Computed values

When polar orthorhombic (Pca21) ZrO2 with Si on 6.25% of the cation sites (stress-free, one quasi-random Zr30Si2O64 cell, single domain, axis 1 the long one and 3 along the polarization as counted from fluorite) is calculated with r2SCAN+rVV10 (remark: not checked against measurements; uncertain, as one strain is very soft), the piezoelectric coefficient d33 is -2.8 pm/V, the piezoelectric coefficient d31 is -4.0 pm/V, the piezoelectric coefficient d32 is -2.3 pm/V, the piezoelectric coefficient d15 is -8.7 pm/V and the piezoelectric coefficient d24 is 11.1 pm/V.
When wz-GaN:Mg,Si with 8.33% Mg and 8.33% Si as percentages of all cation sites (cell relaxed to zero stress, single Ga40Mg4Si4N48 SQS, all units switched together via the layered hexagonal phase) is calculated with r2SCAN+rVV10, the mean anion travel with respect to the cation sublattice is 1.268 Å and the anion effective charge Z_eff averaged over its displacement is -2.98 e.
When Mo(N(CH3)2)2 adsorbed on Mo/N-terminated β-Mo2N(001) is calculated with RPBE//rev-vdW-DF2 (remark: the same calculation in rev-vdW-DF2 missed its lab check), the E_f (vs. Mo(s), CH4(g), NH3(g), H2(g)) is 4.81 eV.
We ran scalar-relativistic r2SCAN on an isolated pair of neutral Mg and Ag atoms (lowest electronic state found, classical scattering by the repulsive part of the potential, Ag striking Mg at rest, by laboratory energy) (remark: not checked against measurements) and found that its nuclear stopping cross-section S_n(E) at E = 544 eV is 592 eV Å², its nuclear stopping cross-section S_n(E) at E = 1631 eV is 1060 eV Å², its nuclear stopping cross-section S_n(E) at E = 5438 eV is 1750 eV Å² and its nuclear stopping cross-section S_n(E) at E = 16314 eV is 2500 eV Å².
When Rh2Si [Pnma] (Rh-rich by 0.2 at.%) is calculated with PBEsol + transition-state theory with r2SCAN vibrations (remark: the same calculation in r2SCAN missed its lab check on diffusion in compounds; a lower path may exist), the Arrhenius activation energy of the a-axis mass-transport diffusion coefficient of complete formula units (not a tracer coefficient) at 300 °C is 3.65 eV, the log10 of the mass-transport (not tracer) diffusion coefficient of whole formula units in cm²/s at 100 °C along the a axis is -50.0, the log10 of the mass-transport (not tracer) diffusion coefficient of whole formula units in cm²/s at 300 °C along the a axis is -32.7 and the log10 of the mass-transport (not tracer) diffusion coefficient of whole formula units in cm²/s at 400 °C along the a axis is -28.0.
When Si on C's site next to interstitial O in 4H-SiC [P63mc] (4H polytype, charge +2, on the C site with 4 Si at 1.88 to 1.90 Å) is calculated with DFT-r2SCAN (remark: such values missed their lab check), the C 1s binding energy shift relative to defect-free bulk in the initial-state approximation (single atom 2.3 Å from the defect centre) is 2.42 eV, the carbon 1s initial-state core-level shift (CLS) in binding energy with respect to the pristine crystal, for the one atom with the lower value among 2 inequivalent types 2.9 Å from the center of the defect is 0.71 eV, the C 1s BE shift vs. defect-free bulk in the initial-state approximation (single atom 2.9 Å from the defect centre, higher-valued of 2 environments at this distance) is 0.86 eV, the C 1s binding energy shift relative to defect-free bulk in the initial-state approximation (single atom 3.2 Å from the defect centre) is 1.12 eV, the carbon 1s initial-state core-level shift (CLS) in binding energy with respect to the pristine crystal, for the one atom with the lower value among 2 inequivalent types 3.3 Å from the center of the defect is 0.59 eV and the C 1s BE shift vs. defect-free bulk in the initial-state approximation (single atom 3.3 Å from the defect centre, higher-valued of 2 environments at this distance) is 0.69 eV.
When gaseous BaO (name: barium monoxide) is calculated with ωB97X-D3(BJ), the Hirshfeld charge on Ba is 0.73 e and the Hirshfeld charge on O is -0.73 e.
When Ti_Al point defect in a-Al2O3 sandwiched by Mo(110) contacts (2.6 Å from the electrode's outer plane at interface 1, at a site bonded to 4 O, 8.9×10¹³ per cm²) is calculated with DFT-r2SCAN (remark: one site in one model), the electron transfer to the electrode from the defect (QTAIM/Bader), number of electrons is 0.34, the length of the shortest bond formed by the Ti atom, with O is 1.82 Å and the Bader effective charge of the Ti atom (negative = electrons gained) is 2.04 e.